Simulation summary

- Ge9S9AsSe8, two-dimensional crystal, large pair separation: DFT-r2SCAN density of states within about 0.4 eV of the Fermi level 0.021 states/eV per atom
- monoclinic MgRuO4 [No. 14]: DFT-PBEsol density of states within about 0.4 eV of the Fermi level 0.650 states/eV per atom, shear modulus (Hill average) 81.14 GPa, Young's modulus (Hill average) 204.0 GPa, Poisson's ratio (Hill average) 0.257, longitudinal speed of sound in a polycrystal 7.060 km/s, transverse speed of sound in a polycrystal 4.038 km/s
- hexagonal MgScAu2 [No. 194]: DFT-HSE06 density of states within about 0.4 eV of the Fermi level 0.441 states/eV per atom
- L10 NiFe [No. 123], Re_Ni defect, doped with 25% rhenium: optB86b-vdW (remark: doubtful) density of states within about 0.4 eV of the Fermi level 1.104 states/eV per atom, spin polarisation near the Fermi level -14.09 %, net spin moment of the cell 8.324 μB, largest spin moment on one atom 1.907 μB
- L12 Ni3Sn [No. 221], Ir_Ni defect, substitution level 1/24: vdW-DF3-opt1 density of states within about 0.4 eV of the Fermi level 0.909 states/eV per atom
- rhombohedral Sc4PdNi3 [No. 166], Ag_Pd defect, substitution level 1/4: DFT-PBEsol density of states within about 0.4 eV of the Fermi level 0.700 states/eV per atom
- trigonal ZrNb2WN4 [No. 156], Ta_Nb defect (site 1 of 2), substitution level 1/8: vdW-DF3-opt1 density of states within about 0.4 eV of the Fermi level 0.317 states/eV per atom
- orthorhombic NbW3Se8 [No. 25]: GFN1-xTB (tight binding) density of states within about 0.4 eV of the Fermi level 0.363 states/eV per atom
- monoclinic ZrSiP2 [No. 6], Sn_Si defect, doped with 25% tin: DFT-r2SCAN density of states within about 0.4 eV of the Fermi level 0.071 states/eV per atom
- V2Ru [I4/mmm]: DFT-r2SCAN density of states within about 0.4 eV of the Fermi level 0.751 states/eV per atom
- tetragonal Nb3MoCo2Cu2 [No. 99]: HISS density of states within about 0.4 eV of the Fermi level 0.634 states/eV per atom
- monoclinic RuPd3Si2Ge2 [No. 6]: DFT-r2SCAN density of states within about 0.4 eV of the Fermi level 0.286 states/eV per atom, energy of mixing from RuPd3Ge4 and RuPd3Si4 in the Pm structure 23.23 meV/atom
- famatinite Cu3SbS4 [No. 121], Mn_Cu defect (site 1 of 2), substitution level 1/12: DFT (LDA) density of states within about 0.4 eV of the Fermi level 0.332 states/eV per atom, spin polarisation near the Fermi level 0.14 %, net spin moment of the cell 4.352 μB, largest spin moment on one atom 4.368 μB
- Y3IrNi2Al3 [P31m], neutral Ni-on-Y antisite, 27-atom cell: DFT-PBEsol density of states within about 0.4 eV of the Fermi level 0.649 states/eV per atom
- ScHf2Si2 [P4/mbm], Sn substituting for Si, 1 in 12: N12-SX density of states within about 0.4 eV of the Fermi level 0.569 states/eV per atom
- hexagonal Ta4AuSiC2 [No. 187], Cd_Au defect, substitution level 1/4: DFT (LDA) density of states within about 0.4 eV of the Fermi level 0.428 states/eV per atom